## bare NiSi(010), in the setting Pnma, whose b is the shortest axis, surface Ni atom (bonded to 5 Si, and to Sn of the adsorbate; level with the adsorbate-free surface's top heavy atom) beside intact adsorbed Sn(NMe2)4, coverage 0.44 per nm²
r²SCAN ΔSCF on r²SCAN+rVV10 geometries results
remark: its lab check passed, but had no case like this; the thin slab distorts; the surface is metastable, as it has a lower form; its calibration, in a metal, may not carry over; at best metastable, as a reacted form is lower
Ni 2p3/2 binding energy (referenced to the Fermi level, calibrated to one measured line): 852.89 eV